two-atom system of uncharged Zr and Ba in free space, lowest electronic state found, head-on collision, by centre-of-mass energy; scalar-relativistic ωB97M-V (remark: not checked against measurements); distance of closest approach (at 1 eV): 2.239 Å; distance of closest approach (at 3 eV): 2.077 Å; distance of closest approach (at 10 eV): 1.839 Å; distance of closest approach (at 30 eV): 1.573 Å; distance of closest approach (at 100 eV): 1.264 Å; distance of closest approach (at 300 eV): 0.978 Å
two-atom system of uncharged B and Os in free space, lowest electronic state found, head-on collision, by centre-of-mass energy; scalar-relativistic MP2 (remark: not checked against measurements); distance of closest approach (at 1000 eV): 0.4183 Å; distance of closest approach (at 3000 eV): 0.2738 Å
two-atom system of uncharged Sc and Ti in free space, lowest electronic state found, head-on collision, by centre-of-mass energy; scalar-relativistic CCSD(T) (remark: not checked against measurements); distance of closest approach (at 1000 eV): 0.4864 Å; distance of closest approach (at 3000 eV): 0.3248 Å
two-atom system of uncharged Rb and Ba in free space, lowest electronic state found, head-on collision, by centre-of-mass energy; scalar-relativistic MP2 (remark: not checked against measurements; less sure, as one determinant describes the pair poorly); distance of closest approach (at 3000 eV): 0.4955 Å
two-atom system of uncharged Y and Ba in free space, lowest electronic state found, head-on collision, by centre-of-mass energy; scalar-relativistic MP2 (remark: not checked against measurements); distance of closest approach (at 1 eV): 2.692 Å; distance of closest approach (at 10 eV): 1.923 Å; distance of closest approach (at 30 eV): 1.617 Å; distance of closest approach (at 100 eV): 1.280 Å; distance of closest approach (at 300 eV): 0.980 Å; distance of closest approach (at 1000 eV): 0.708 Å
two-atom system of uncharged C and As in free space, lowest electronic state found, head-on collision, by centre-of-mass energy; scalar-relativistic ωB97M-V (remark: not checked against measurements); distance of closest approach (at 1 eV): 1.310 Å; distance of closest approach (at 3 eV): 1.266 Å; distance of closest approach (at 10 eV): 1.162 Å; distance of closest approach (at 30 eV): 1.004 Å; distance of closest approach (at 100 eV): 0.769 Å; distance of closest approach (at 300 eV): 0.556 Å
two-atom system of uncharged V and Tc in free space, lowest electronic state found, head-on collision, by centre-of-mass energy; scalar-relativistic PBE0 (remark: not checked against measurements); distance of closest approach (at 1 eV): 1.484 Å; distance of closest approach (at 3 eV): 1.436 Å; distance of closest approach (at 10 eV): 1.334 Å; distance of closest approach (at 30 eV): 1.190 Å; distance of closest approach (at 100 eV): 0.987 Å; distance of closest approach (at 300 eV): 0.794 Å
an isolated pair of neutral C and Ge atoms, lowest electronic state found, head-on collision, by centre-of-mass energy; scalar-relativistic ωB97M-V (remark: not checked against measurements); distance of closest approach (at 1 eV): 1.372 Å; distance of closest approach (at 3 eV): 1.306 Å; distance of closest approach (at 10 eV): 1.173 Å; distance of closest approach (at 30 eV): 0.989 Å; distance of closest approach (at 100 eV): 0.747 Å; distance of closest approach (at 300 eV): 0.546 Å
an isolated pair of neutral Sr and Y atoms, lowest electronic state found, head-on collision, by centre-of-mass energy; scalar-relativistic PBE0 (remark: not checked against measurements); distance of closest approach (at 1000 eV): 0.640 Å; distance of closest approach (at 3000 eV): 0.459 Å
two-atom system of uncharged Br and Ir in free space, lowest electronic state found, head-on collision, by centre-of-mass energy; scalar-relativistic LDA (remark: not checked against measurements; lacks spin-orbit coupling, which matters here); distance of closest approach (at 1 eV): 1.730 Å; distance of closest approach (at 3 eV): 1.679 Å; distance of closest approach (at 10 eV): 1.560 Å; distance of closest approach (at 30 eV): 1.388 Å; distance of closest approach (at 100 eV): 1.154 Å
an isolated pair of neutral Zn and Sr atoms, lowest electronic state found, head-on collision, by centre-of-mass energy; scalar-relativistic PBE0 (remark: not checked against measurements); distance of closest approach (at 1 eV): 2.631 Å; distance of closest approach (at 3 eV): 2.182 Å; distance of closest approach (at 10 eV): 1.711 Å; distance of closest approach (at 30 eV): 1.368 Å; distance of closest approach (at 100 eV): 1.058 Å; distance of closest approach (at 300 eV): 0.817 Å
two-atom system of uncharged B and C in free space, lowest electronic state found, head-on collision, by centre-of-mass energy; scalar-relativistic CCSD(T) (remark: not checked against measurements); distance of closest approach (at 1 eV): 1.064 Å; distance of closest approach (at 3 eV): 1.017 Å; distance of closest approach (at 10 eV): 0.902 Å; distance of closest approach (at 100 eV): 0.4935 Å; distance of closest approach (at 300 eV): 0.3156 Å; distance of closest approach (at 1000 eV): 0.1769 Å
an isolated pair of neutral Si and Ti atoms, lowest electronic state found, head-on collision, by centre-of-mass energy; scalar-relativistic MP2 (remark: not checked against measurements); distance of closest approach (at 3000 eV): 0.2838 Å
two-atom system of uncharged S and Ni in free space, lowest electronic state found, head-on collision, by centre-of-mass energy; scalar-relativistic r²SCAN (remark: not checked against measurements); distance of closest approach (at 1000 eV): 0.4741 Å; distance of closest approach (at 3000 eV): 0.3186 Å
two-atom system of uncharged Co and Cs in free space, lowest electronic state found, head-on collision, by centre-of-mass energy; scalar-relativistic ωB97M-V (remark: not checked against measurements); distance of closest approach (at 1000 eV): 0.629 Å; distance of closest approach (at 3000 eV): 0.4518 Å
two-atom system of uncharged Cr and Pb in free space, lowest electronic state found, head-on collision, by centre-of-mass energy; scalar-relativistic CCSD(T) (remark: not checked against measurements; lacks spin-orbit coupling, which matters here); distance of closest approach (at 1 eV): 2.090 Å; distance of closest approach (at 3 eV): 1.940 Å; distance of closest approach (at 10 eV): 1.707 Å; distance of closest approach (at 30 eV): 1.458 Å; distance of closest approach (at 100 eV): 1.163 Å